Crystal & System & Functional & Remark & Result \\
\hline
H2(ads) → 2 H(ads) on Cp-covered Rh(111) (2.5 Cp nm⁻²) & 1.57 nm² cell & r²SCAN+rVV10//rev-vdW-DF2 & the same calculation in rev-vdW-DF2 missed its lab check on clean surfaces' barriers; the slab's lower magnetic state isn't used; the clean surface's cell may differ in width; the top lies below the separated reactants or products & change in transition-state energy from the clean surface, with both energies relative to the gas 0.22 eV \\
an isolated pair of neutral Br and Cs atoms & lowest electronic state found, positive if the Cs end is positive & scalar-relativistic r²SCAN & - & μ(R = 2.2 Å) 4.41 D; μ(R = 2.4 Å) 6.09 D; μ(R = 2.6 Å) 7.57 D \\
Pca2₁ ZrO2 with 18.8% Sn on the cation sites & stress-free, one quasi-random Zr26Sn6O64 cell, uniform polarization reversal through the tetragonal structure & DFT (r2SCAN) & the same calculation in r2SCAN+rVV10 missed its lab check; real films switch at far lower fields & homogeneous-switching coercive field from the path's steepest slope, forward 11.3 MV/cm; intrinsic coercive field from max. dE/dP along the path, backward switching 12.2 MV/cm \\
atomic H on the stepped Ir(211) surface & 1.4 H atoms/nm², most stable site & BEEF-vdW on rescaled rev-vdW-DF2 geometries & the same calculation in rev-vdW-DF2 missed its lab check on pure metals & adsorption energy of H relative to ½ H2(g) (negative = exothermic) -0.57 eV \\
C-segregated Mo(110)/Ti(0001) coincidence interface & most stable interstitial site, one solute atom per 1.05 nm², matched at 15:14 surface cells, rotated by 0.4°, Ti strained by 1.4% and -0.6% & DFT (r2SCAN) & not checked against measurements; an idealized interface, with no sites tried inside the Ti; the partner has distorted & segregation energy relative to an interstitial site in bulk Mo (negative = favorable segregation) -2.74 eV \\
HCl on an initially clean (010) face of NiSi, orthorhombic Pnma cell, shortest axis b & coverage 0.89 per nm², intact & r²SCAN+rVV10 & the thin slab distorts; the surface is metastable, as it has a lower form; at best metastable, as a reacted form is lower in r2SCAN+rVV10 & surface deformation energy 0.05 eV; adsorbate distortion energy 0.00 eV; ΔE_int of the deformed adsorbate and slab -0.39 eV; ΔEc,nl on adsorption (nonlocal dispersion term) -0.15 eV; change in zero-point energy upon adsorption 0.04 eV; highest harmonic wavenumber of the adsorbate 2854 cm⁻¹ \\
the Nb vacancy on Al-terminated D022 Al3Nb(110) & ideal cut, lowest-energy termination & DFT (r2SCAN) & not checked against measurements; a lower path may exist; may include the magnetism of the slab's underside; uses lower magnetic states in which it wasn't relaxed & imaginary frequency of the transition state across [-110] (absolute value) 2.1 THz \\
amorphous InGaZnO4 with a low mass density of 5.24 g cm⁻³ & O atom (bonded to 2 In and 2 Ga; to 1 In and 2 Ga without the defect; 3.84 Å from the defect) at interstitial H (charge -1; as a hydroxyl; nearest metals In at 2.4 Å, In at 2.5 Å, Zn at 2.6 Å, Zn at 2.8 Å and Ga at 3.1 Å) & LAK on r²SCAN geometries & such values missed their lab check; a learned potential made the glass; metals trap two of the electrons, and in HSE06 such forms are almost never as stable as charge +1; includes a lasting rearrangement of the glass & nuclear quadrupole coupling constant C_Q of ¹⁷O -4.50 MHz \\